ZrTi3Ni4In2Sb2 (space group C2) / PET-OMat-S (machine-learned potential) / formation energy per atom -0.49 eV atom⁻¹
TlCdCrBr6 (space group #149) / HSE06 (remark: doubtful: it includes the strain energy of another functional's geometry) / formation energy per atom -1.06 eV atom⁻¹
Mn2B3 (space group #194) / PET-OMat-S (machine-learned potential) / formation energy per atom -0.29 eV atom⁻¹
Au2SnBi (space group #187), ordered P-6m2 structure with 50% unlike-atom pairs / PBEsol / atomic volume 23.9 Å³/atom
VS2H (space group #160), using the NbS2H cell parameters / HSE06+D3(BJ) (remark: doubtful: the result may have an error that comes from the set-up or the analysis) / elastic modulus C44 19.89 GPa
O3-NaCoO2 (space group R-3m), -0.5% uniaxial strain along [1-100] / PBEsol / total energy per atom referenced to zero strain 0.225 meV atom⁻¹ / uniaxial stress σ (positive in tension) -1.401 GPa
PuIn3 (space group #123), under biaxial strain of +0.8% in the (001) plane / PBEsol (remark: not the ground state) / net magnetic moment μ 0.00 μB per atom
Pd3Se4 (space group C2/m), -0.5% uniaxial strain along [100] / PET-MAD-S 1.6 (machine-learned potential) / atomic volume 19.7 Å³/atom
Cu3AsS4 (space group P-43m), +3% uniaxial strain along [001], other dimensions held / r2SCAN / density of electronic states g(E) within roughly 0.2 eV on either side of the Fermi level 0.314 states/eV per atom / uniaxial stress σ (positive in tension) 3.064 GPa
Ti2Mn2Pd2AlGe (space group #115) / PBEsol / crystal density 8.031 g cm⁻³ / nearest-neighbor distance averaged over all atoms 2.570 Å / unit-cell edge length a 4.225 Å / lattice parameter c 6.001 Å / Pd-site bond length averaged over the 8 nearest neighbours 2.591 Å
C6H3Cl2NO2 (space group #11) / DSH / calculated direct band gap 5.122 eV
MnF2 (space group #139) / PBEsol / net magnetic moment μ 0.00 μB per atom